First-principles data

rhombohedral MgHg₂ZnS₄ in R3m
functional: PBEsol
elastic stiffness coefficient c13: 44.99 GPa
elastic stiffness coefficient c33: 104.3 GPa
elastic stiffness coefficient c44: 15.92 GPa
Poisson's ratio (Voigt–Reuss–Hill average): 0.366
aggregate compressional wave velocity VP: 3.958 km/s
aggregate shear-wave velocity VS: 1.821 km/s

monoclinic Ag₂Al₅ in C2/m
functional: AM05
D(E) averaged from about 0.2 eV below to about 0.2 eV above EF: 0.366 states/eV per atom

tetragonal ZrFe₄Al₈ in I4/mmm, at 5 GPa
functional: WC
net magnetization: 0.4 Bohr magnetons per atom

BaNiF6 in R-3m, +3% biaxial strain in the (0001) plane
functional: r2SCAN
strain energy per atom: 6.386 meV per atom
direction-averaged in-plane stress σip (positive for tension): 2.872 GPa

tetragonal RuCuAl₃ in I4mm
functional: PET-OMat-S (machine-learned potential)
remark: without LO-TO splitting
top zone-centre optical mode: 408 cm⁻¹

rhombohedral Bi₄SSe₃Te₂ in R3m
functional: PET-OMAD-S+D3(BJ) (machine-learned potential)
compression modulus: 46 GPa

monoclinic ordered Al₁.₅Ga₀.₅Se₃ in Cm
functional: HSE06
minimum first-shell distance around Se: 2.339 Å
maximum first-shell bond length around selenium: 2.475 Å

rhombohedral Ca₄CdSn₂ in R3̄m
functional: r2SCAN
E_f: -0.7 eV/atom

rhombohedral KNaLiAg₃P₂ in R3m
functional: LDA
directionally averaged hole effective mass (harmonic mean): 0.197 m0
median optical excitation energy: 2.110 eV

trigonal Ti₄Al₂CN in P3̄1m
functional: r2SCAN
cell length a: 5.238 Å
lattice parameter c: 13.60 Å
theoretical density: 4.184 g/cm^3
average nearest-neighbor distance: 2.274 Å
minimum first-shell distance around Al: 2.833 Å
maximum first-shell bond length around aluminum: 3.025 Å
observed: Ti2AlC0.5N0.5 (alloy, hexagonal, P63/mmc): density = 4.2 g/cm³ (polycrystal, experimental density)

YLuO3 in R-3c
functional: WC
CBM effective mass: 0.45 m0

orthorhombic Zr₃AlN in Cmcm, +1.6% biaxial strain in the (010) plane, other dimensions held
functional: SevenNet-0 (machine-learned potential)
strain energy per atom: 7.715 meV per atom
direction-averaged in-plane stress σip (positive for tension): 4.179 GPa

Ag3Zn in Pm-3m, on the lattice of Ag3Hg
functional: PBEsol
remark: without LO-TO splitting
top zone-centre optical mode: 135 cm⁻¹

rhombohedral Y₅Sc₃Sb₆As₂ in R3̄m
functional: r2SCAN
V/N: 27 A^3/atom

orthorhombic MnFe₂Ge₃ in Cmmm
functional: HSE06
remark: doubtful
lowest zone-centre optic mode frequency (negative when imaginary): 102.4 cm⁻¹

CaInI3 in Cmcm
functional: HSE06
remark: doubtful: it includes the strain energy of another functional's geometry
E − E(R3m): -50.96 meV per atom

orthorhombic Fe₄Pt₃Ni in Pmmm
functional: LDA
net magnetization: 1.6 Bohr magnetons per atom

Ba2SrRuSe6 in R-3
functional: MACE-MPA-0 (machine-learned potential)
lowest zone-centre optic mode frequency (negative when imaginary): 47.33 cm⁻¹

Mn2Ti2CSi2 in I4/mmm, on the lattice of Mn2Zr2CSi2
functional: PBEsol
D(E) averaged from about 0.2 eV below to about 0.2 eV above EF: 0.776 states/eV per atom
spin polarisation of the electronic states near the Fermi level: -5.58 %
arithmetic mean of the Voigt and Reuss shear moduli: 79.30 GPa
Young's modulus (Voigt–Reuss–Hill average): 193.8 GPa
elastic stiffness coefficient c11: 286.2 GPa
elastic stiffness coefficient c12: 91.21 GPa

tetragonal Sr₂Rh₄NiSn₃ in P4̄m2
functional: MACE-MPA-0 (machine-learned potential)
E_f: -0.5 eV/atom

ScTiNO2 in Imma
functional: MACE-MPA-0 (machine-learned potential)
remark: without LO-TO splitting
top zone-centre optical mode: 724 cm⁻¹

In5GaAs2Sb4 in Cm, -0.5% biaxial strain in the (010) plane
functional: optPBE-vdW
strain energy per atom: 0.410 meV per atom
direction-averaged in-plane stress σip (positive for tension): -0.369 GPa

orthorhombic V₂MoS₈ in Cmm2
functional: LDA
D(E) averaged from about 0.4 eV below to about 0.4 eV above EF: 0.404 states/eV per atom

orthorhombic HfNbW₂Si₂ in Amm2
functional: MACE-MPA-0 (machine-learned potential)
V/N: 16 A^3/atom